Relaxed structures from a DFT study of interstitial F in a stack of amorphous Al2O3 between Ru(0001) electrodes

They can include metastable forms and reference structures, such as a clean host or a free molecule. Learned potentials proposed many of the starting structures, and made any amorphous part.

A periodic cell (Al56O84Ru75), relaxed in HSE06:
215
Lattice="9.7515 0 0 0.3751 9.7442 0 0.039 -0.5959 27.3026" pbc="T T T"
Ru 6.062 1.088 0.004
Ru 8.657 1.731 0.032
Ru 9.425 4.247 0.018
Ru 4.818 5.547 0.001
Ru 0.414 6.838 0.041
Ru 3.033 7.569 0.036
Ru 3.399 0.42 0.059
Ru 1.544 2.358 0.058
Ru 4.073 2.959 0.053
Ru 2.21 5.014 0.063
Ru 5.61 8.196 0.073
Ru 4.901 -0.028 2.05
Ru 7.529 0.619 2.033
Ru 0.381 1.26 2.037
Ru 5.636 2.592 2.049
Ru 8.262 3.22 2.042
Ru 6.398 5.185 2.013
Ru 7.154 7.773 2.039
Ru 9.759 8.419 2.029
Ru 2.633 9.077 2.044
Ru 3.015 1.93 2.119
Ru 1.119 3.86 2.131
Ru 3.756 4.504 2.089
Ru 9.025 5.818 2.061
Ru 1.881 6.484 2.069
Ru 4.502 7.095 2.08
Ru 3.38 0.418 4.18
Ru 6.041 1.081 4.178
Ru 8.651 1.701 4.184
Ru 1.523 2.345 4.223
Ru 4.154 3.006 4.196
Ru 6.761 3.669 4.163
Ru 9.377 4.319 4.194
Ru 2.269 4.96 4.196
Ru 4.911 5.615 4.173
Ru 7.519 6.262 4.174
Ru 0.37 6.909 4.174
Ru 3.019 7.581 4.168
Ru 5.644 8.208 4.165
Ru 8.27 8.878 4.169
Ru 1.141 9.514 4.197
Ru 4.873 -0.02 6.261
Ru 7.515 0.646 6.312
Ru 0.378 1.29 6.344
Ru 3.008 1.931 6.347
Ru 5.679 2.583 6.287
Ru 8.281 3.237 6.331
Ru 1.118 3.88 6.335
Ru 3.768 4.542 6.295
Ru 6.406 5.18 6.291
Ru 9.011 5.83 6.281
Ru 1.873 6.492 6.277
Ru 4.52 7.119 6.307
Ru 7.131 7.759 6.319
Ru 9.766 8.419 6.318
Ru 2.625 9.093 6.314
Ru 3.421 0.381 8.321
Ru 5.931 1.017 8.306
Ru 4.186 3.068 8.304
Ru 6.729 3.685 8.326
Ru 2.3 4.978 8.32
Ru 4.901 5.621 8.321
Ru 0.388 6.947 8.348
Ru 2.964 7.547 8.312
Ru 5.602 8.265 8.334
Ru 8.306 8.825 8.312
Ru 1.127 9.457 8.327
Ru 8.651 1.693 8.41
Ru 1.515 2.402 8.413
Ru 9.417 4.339 8.37
Ru 7.551 6.292 8.376
O 4.771 0.016 9.866
O 6.156 3.565 10.2
O 8.549 1.397 10.517
Al 2.706 4.206 10.624
O 1.738 2.616 10.76
Al 7.802 7.308 10.825
Al 9.653 2.699 10.901
O 8.887 4.339 11.201
Al 7.062 4.559 11.262
O 7.186 8.885 11.332
Al 5.145 0.069 11.598
O 6.522 6.231 11.61
Al 7.76 0.545 11.818
O 4.001 3.904 11.883
O 1.767 5.147 11.947
O 6.24 1.352 12.278
Al 9.819 5.439 12.263
O 9.017 7.011 12.265
O 3.808 1.219 12.393
Al 2.053 1.865 12.392
O 0.158 2.152 12.586
Al 5.223 2.797 12.657
O 4.881 8.564 12.737
O 6.814 3.795 12.881
Al 5.625 6.941 12.974
O 8.658 -0.178 13.192
Al 3 4.72 13.217
O 1.681 0.378 13.393
O 4.171 6.1 13.49
Al 3.324 -0.211 13.684
O 2.36 3.026 13.696
Al 9.815 0.968 13.929
O 9.389 4.807 13.919
Al 8.64 7.976 13.909
Al 8.059 3.616 14.129
O 6.956 7.248 14.18
O 4.774 3.345 14.476
O 8.546 2.033 14.768
O 2.234 5.339 14.765
Al 3.328 2.423 14.998
O 10.038 7.362 15.009
O 3.234 8.324 15.045
O 3.935 0.773 15.123
Al 0.561 5.591 15.237
Al 3.536 6.524 15.212
O 7.832 9.048 15.595
O 7.312 4.151 15.653
Al 5.577 4.38 15.729
O 5.167 6.08 15.827
O 0.264 0.408 15.851
Al 6.639 7.682 15.924
Al 8.188 0.805 16.059
Al 1.408 8.25 16.265
Al 4.011 9.358 16.43
O 2.331 2.469 16.452
O 9.483 5.162 16.777
O 2.567 6.771 16.775
O 5.43 8.555 16.978
O 7.501 2.006 17.241
O 4.956 3.517 17.162
Al 8.286 3.774 17.169
O 2.142 -0.333 17.364
Al 1.249 1.23 17.401
O 7.311 7.016 17.423
O 0.389 7.896 17.708
Al 8.969 6.603 17.822
Al 3.339 2.998 17.867
Al 5.927 2.228 18.256
O 4.308 1.44 18.364
O 7.306 4.408 18.427
Al 3.07 6.197 18.355
O 9.72 0.636 18.547
Al 5.942 7.748 18.566
O 2.632 4.504 18.683
O 4.858 6.251 18.668
O 2.039 2.106 18.824
O 9.481 3.293 18.887
Al 1.218 8.751 19.124
Al 5.84 4.925 19.217
O 9.051 6.185 19.527
O 2.453 7.357 19.49
O 6.869 1.212 19.653
Al 8.771 1.689 19.668
O 5.307 3.336 19.696
O 4.91 8.769 19.729
Al 1.479 3.567 19.829
O 7.253 8.188 19.798
Al 3.304 1.305 20.006
Al 8.478 4.563 19.997
O 2.135 -0.025 20.386
Al 5.985 -0.225 20.573
O 6.756 5.461 20.581
O 9.98 8.535 20.578
Al 8.601 7.478 20.701
Al 3.49 8.12 20.713
O 7.87 3.105 20.828
Al 6.154 2.436 20.939
O 2.684 2.776 21.005
O 0.485 4.462 21.072
O 4.796 1.113 21.175
O 9.443 1.339 21.309
O 4.688 7.113 21.735
Al 0.77 -0.077 21.84
Al 6.228 6.217 22.064
O 6.658 -0.222 22.26
O 7.924 6.862 22.292
O 2.463 8.177 22.336
Al 8.453 2.381 22.438
O 6.524 2.332 22.67
Al 2.703 2.59 22.745
Al 0.622 4.708 22.826
Al 5.298 0.787 23.13
O 1.765 1.133 23.063
O 9.846 8.85 23.105
O 5.96 4.916 23.191
Al 4.076 7.649 23.333
O 9.031 3.77 23.416
O 4.246 2.29 23.534
O 2.148 4.103 23.506
O 3.951 -0.364 23.712
Al 7.925 -0.129 23.73
O 0.415 6.257 23.67
Al 1.429 7.734 23.79
Al 5.604 3.357 23.948
O 8.623 1.458 23.986
Al 8.503 6.739 23.99
O 5.709 7.251 24.08
O 2.952 6.656 24.28
Al 2.484 0.35 24.483
O 6.24 0.402 24.644
Al 5.979 5.689 24.922
O 8.139 8.223 24.89
Al 8.549 2.953 25.016
Al 2.847 5.021 24.974
O 7.724 5.674 25.13
O 1.783 8.863 25.132
O 6.792 3.155 25.223
O 4.593 4.557 25.152
Al 6.311 8.515 25.229
O 2.962 1.306 25.876
Ru 6.791 3.062 27.299
Ru 7.62 5.692 27.281
Ru 8.303 8.26 27.258
Ru 1.233 8.877 27.264
